Simulation summary

Compound, System, Functional, Remark, Result
a parallel bilayer of CdI2-type ZnCl2 in AbC AbC stacking, "sites lettered from the bottom, anions in capitals", rev-vdW-DF2, not checked against measurements, distance from the top atomic plane of the lower layer to the bottom atomic plane of the upper layer 3.083 angstrom; rigid-layer shear (C) mode frequency 16.8 1/cm; rigid-layer LBM frequency 35.5 1/cm
parallel bilayer of Bi2SeTe2 in AbCaB CaBcA stacking, "stacking sequence read from the bottom up, capital letters denote anions", r²SCAN+rVV10, -, distance from the top atomic plane of the lower layer to the bottom atomic plane of the upper layer 3.107 angstrom; rigid-layer shear (C) mode frequency 11.2 1/cm; rigid-layer LBM frequency 16.4 1/cm
bilayer of α-In2Se3-type Al2Se3 (fourfold side down) in AbBcA BcCaB stacking, "stacking sequence read from the bottom up, capital letters denote anions", r²SCAN+rVV10, "rough, as the gap is nearly or fully closed", distance from the top atomic plane of the lower layer to the bottom atomic plane of the upper layer 3.331 angstrom; rigid-layer shear (C) mode frequency 13.4 1/cm; rigid-layer LBM frequency 25.0 1/cm
an antiparallel bilayer of GaSe-type InS in AbbA BaaB stacking, "sites lettered from the bottom, anions in capitals", rev-vdW-DF2, not checked against measurements, distance from the top atomic plane of the lower layer to the bottom atomic plane of the upper layer 2.981 angstrom; rigid-layer shear (C) mode frequency 14.2 1/cm; rigid-layer LBM frequency 27.6 1/cm
bilayer of MoSiGeN4 (N-Ge-N-Mo-N-Si-N from the bottom) on MoSiGeN4 (N-Si-N-Mo-N-Ge-N from the bottom) in AbBcBbA BcCaCcB stacking, "stacking sequence read from the bottom up, capital letters denote anions", DFT (LDA), not checked against measurements, "distance from the top atomic plane of the lower layer to the bottom atomic plane of the upper layer 2.857 angstrom; out-of-plane potential difference (top minus bottom, in vacuum) 89.9 mV; rigid-layer shear (C) mode frequency 16.5 1/cm; rigid-layer LBM frequency 26.7 1/cm; electrostatic potential offset Δφ of the upper layer relative to the lower (averaged over atomic positions) 88.3 mV"
parallel-aligned GaS homobilayer with AbbA-BccB stacking order, "under +2% biaxial strain, stacking listed bottom to top, anions in uppercase", DFT (LDA), not checked against measurements, "distance from the top atomic plane of the lower layer to the bottom atomic plane of the upper layer 2.979 angstrom; out-of-plane potential difference (top minus bottom, in vacuum) -17.0 mV; rigid-layer shear (C) mode frequency 17.9 1/cm; rigid-layer LBM frequency 30.3 1/cm; electrostatic potential offset Δφ of the upper layer relative to the lower (averaged over atomic positions) -18.7 mV"
a parallel bilayer of GaSe in AbbA BccB stacking, "at -4% biaxial strain, sites lettered from the bottom, anions in capitals", rev-vdW-DF2, not checked against measurements; sensitive to the choice of valence shells, distance from the top atomic plane of the lower layer to the bottom atomic plane of the upper layer 3.290 angstrom
bilayer of ZrSSe (S-Zr-Se from the bottom) on ZrSSe (Se-Zr-S from the bottom) in AcB CaB stacking, "stacking sequence read from the bottom up, capital letters denote anions", r²SCAN+rVV10, not checked against measurements, "distance from the top atomic plane of the lower layer to the bottom atomic plane of the upper layer 3.070 angstrom; out-of-plane potential difference (top minus bottom, in vacuum) -6.9 mV; rigid-layer shear (C) mode frequency 14.4 1/cm; rigid-layer LBM frequency 33.6 1/cm; electrostatic potential offset Δφ of the upper layer relative to the lower (averaged over atomic positions) -2.1 mV; net number of electrons transferred per unit area from the lower layer to the upper layer 0.24 ×10¹² cm⁻²"
bilayer of GaSe-type GaInS2 (S-In-Ga-S from the bottom) on GaSe in AbbA BccB stacking, "bottom-up stacking notation, uppercase anions, strained into a commensurate 1×1 cell", r²SCAN+rVV10, not checked against measurements, "distance from the top atomic plane of the lower layer to the bottom atomic plane of the upper layer 3.197 angstrom; out-of-plane potential difference (top minus bottom, in vacuum) 326.6 mV; rigid-layer shear (C) mode frequency 13.5 1/cm; rigid-layer LBM frequency 25.9 1/cm; net number of electrons transferred per unit area from the lower layer to the upper layer 1.60 ×10¹² cm⁻²"
bilayer of α-In2Se3-type In2Te3 (fourfold side down) in AbBcA BaAcB stacking, "stacking sequence read from the bottom up, capital letters denote anions", r²SCAN+rVV10, "rough, as the gap is nearly or fully closed; a layer's own planes slip at some shifts, so it may keep its form only by symmetry", distance from the top atomic plane of the lower layer to the bottom atomic plane of the upper layer 3.331 angstrom; rigid-layer shear (C) mode frequency 10.5 1/cm; rigid-layer LBM frequency 17.8 1/cm